Computed values

| Formula | Symmetry | System | Theory | Remark | Result |
|---|---|---|---|---|---|
| monoclinic Cr6Ti2C4AsP3 | Cm | constrained to the Ti2V6C4AsP3 lattice | DFT-r2SCAN | doubtful | net magnetic moment 0.47 μB per atom |
| Hf2WSi2Ge | Cmmm | - | PET-MAD-S 1.6 (machine-learned potential) | - | formation energy -0.25 eV per atom |
| tetragonal Ni4CoFe3 | P4/mmm | - | SevenNet-l3i5 (machine-learned potential) | - | volume 11.3 Å³ per atom |
| anti-CdCl2-type cesium oxide | - | under biaxial strain of +3% in the (0001) plane, other dimensions fixed | DFT (LDA) | doubtful | mean electronic relative permittivity 4.632; long-wavelength refractive index (mean over directions) 2.152 |
| rhombohedral Ge2SiC | R3m | - | DFT-HSE06 | - | calculated band gap 0.00 eV |
| cubic AuFe | Pm-3m | - | DFT-r2SCAN | not the ground state | mean distance to the nearest neighbour 2.710 Å; lattice constant a 3.129 Å; shortest distance from Au to another atom 2.710 Å |
| trigonal Mn5MgTe6 | P3m1 | - | DFT-HSE06 | - | calculated band gap 1.98 eV |
| Ca2OsBiO6 | R-3 | -1% biaxial strain in the (0001) plane | HSE12 | - | largest spin moment on one atom 2.266 μB |
| Sc2ZrCo3 | P4/mmm | - | DFT (LDA) | doubtful | density of states within about 0.2 eV of the Fermi level 0.800 states/eV per atom; shear modulus (Hill average) 48.73 GPa; Young's modulus (Hill average) 132.0 GPa; elastic constant C11 215.1 GPa; elastic constant C12 116.1 GPa; elastic constant C13 122.8 GPa |
| cubic FeBe4Ge | F-43m | constrained to the Be4FeSi lattice | PET-OMat-S (machine-learned potential) | - | bulk modulus 195 GPa |
| tetragonal PtSnS4 | P-4m2 | +1% axial strain in the [001] direction | DFT-r2SCAN | - | energy relative to the unstrained cell 0.374 meV/atom; uniaxial stress, positive in tension 0.598 GPa |
| rhombohedral GeSi3C3 | R3m | P = 2.5 GPa | DFT-r2SCAN | - | volume 12.0 Å³ per atom |
| rhombohedral TlInF6 | R-3 | - | r²SCAN+rVV10 | - | calculated smallest direct gap 3.406 eV |
| CsCl-type strontium oxide | - | P = 5 GPa | rSCAN | doubtful | hole mass (harmonic mean over directions) 0.751 m_e |
| rhombohedral CuAg3Br8 | R-3m | P = 4 GPa | BLYP | - | density of states within about 0.4 eV of the Fermi level 0.880 states/eV per atom |
| hexagonal tungsten carbide | - | - | BEEF-vdW | - | reflectance at 589 nm 45.96 %; refractive index at 589 nm 4.836; extinction coefficient at 589 nm 1.317; refractive index at 193 nm 2.899; extinction coefficient at 193 nm 2.052 |
| monoclinic C2H3HgClN | P21/m | - | r²SCAN+D3(BJ) | - | formation energy 0.01 eV per atom |
| RbLiSe | P4/nmm | +2.4% uniaxial strain along [100] | DFT-PBEsol | - | static dielectric constant 8.7 |
| trigonal Si6C5Sn | P3m1 | P = 1.5 GPa | r²SCAN+rVV10 | - | density of states within about 0.4 eV of the Fermi level 0.224 states/eV per atom |
| tetragonal LiNa2SbSe4 | I-4 | constrained to the Na2LiPSe4 lattice | DFT-PBEsol | - | calculated band gap 1.07 eV |
| tetragonal In11Hf5 | P4mm | - | MACE-MPA-0 (machine-learned potential) | - | elastic constant C44 34.86 GPa; Poisson's ratio (Hill average) 0.328; longitudinal speed of sound in a polycrystal 3.547 km/s; transverse speed of sound in a polycrystal 1.796 km/s; elastic Debye temperature 213.4 K |
| orthorhombic Ti2HfBa3O9 | Amm2 | under biaxial strain of -1.5% in the (010) plane | DFT-HSE06 | - | calculated band gap 4.02 eV |
| trigonal AgLi2F3 | P-3m1 | P = 6 GPa | AM05 | - | mean electron effective mass 1.08 electron masses |
| C26H12Te8 | P-1 | - | PBEsol+D3 | - | hole mass (harmonic mean over directions) 1.345 m_e |
| monoclinic V2HfTe4 | Cm | - | MVS | - | largest spin moment on one atom 2.575 μB |
| orthorhombic chlorine azide | Cmc21 | - | DD-r²SCANH | - | calculated band gap 6.02 eV |
| Ga4In3P5As2 | R3m | +1.5% biaxial strain in the (0001) plane | DFT-HSE06 | - | calculated band gap 0.94 eV |
| AgCo4Ni3 | P3m1 | -0.75% biaxial strain in the (0001) plane | DFT-r2SCAN | - | net magnetic moment 1.14 μB per atom |
| tetragonal pentaniobium trisilicide | I4/mcm | +3% axial strain in the [100] direction | HISS | - | density of states within about 0.4 eV of the Fermi level 0.318 states/eV per atom |
| CoPtNi2Si4 | Amm2 | Amm2 order with 60% unlike pairs | DFT (LDA) | - | density of states within about 0.4 eV of the Fermi level 0.405 states/eV per atom |
| MnAu2Sn | Fm-3m | -1.5% uniaxial strain along [111] | MS2 | - | density of states within about 0.2 eV of the Fermi level 0.264 states/eV per atom; mean Fermi velocity 8.937 10⁵ m/s; spin polarisation near the Fermi level -29.09 %; largest spin moment on one atom 3.977 μB; energy relative to the unstrained cell 1.338 meV/atom; uniaxial stress, positive in tension -1.715 GPa |
| triclinic C3H5N9 | P-1 | P = 1.5 GPa | PBE0 | - | calculated smallest direct gap 5.372 eV |